Simulation summary

- Nd2CuTiO6 (P-1): r2SCAN meta-GGA formation energy -3.03 eV/atom
- bismuth sesquioxide (Bi2O3) (Cmcm): DD-r²SCANH with spin-orbit coupling computed band gap 1.37 eV; vs lab value: Bi2O3 (phase not stated): band gap 2.8 eV (n-type)
- Li2CaCrC2H2 (P63/mmc): r2SCAN meta-GGA density 2.42 g/cm³, cohesive energy 3.71 eV/atom, states at Fermi level 0.214 per eV per atom
- Ag2HfSiO5 (P212121): r2SCAN meta-GGA density 7.01 g/cm³, energy above competing phases 98 meV/atom, cohesive energy 5.69 eV/atom
- LiMo4Co5Ge5 (I-4), (001) face, NM calculation: r²SCAN+rVV10 (remark: may be polar) surface energy 2.82 J/m2
- Ga2MoSe6 (P6_3/mmc): r²SCAN+rVV10 formation energy -0.43 eV/atom
- TiTaN (P3m1): r²SCAN+DMFT at 600 K magnetic ions' share of the states at the poorer edge of the gap by DMFT, taken as 0 if there is no gap or a wide band sets it 0.00 %
- Cr4InGeC2 (P63/mmc), double counting: fixed, bands: pbesol, kelvin: 300: PBEsol+DMFT at 300 K with a fixed double counting magnetic ions' share of the states at the poorer edge of the gap by DMFT, taken as 0 if there is no gap or a wide band sets it 0.00 %
- Y2NiSnSe6 (Pbcn): r²SCAN+rVV10 net magnetic moment 0.00 μB/atom
- Zn2ScGaS5 (R3m), (0001) face: r²SCAN+rVV10 surface energy 0.43 J/m2
- chalcopyrite zinc silicon nitride: r2SCAN meta-GGA density 4.93 g/cm³, energy above competing phases 7 meV/atom, cohesive energy 4.88 eV/atom
- full-Heusler Mn2TiAl, (111) face: r2SCAN meta-GGA surface energy 2.16 J/m2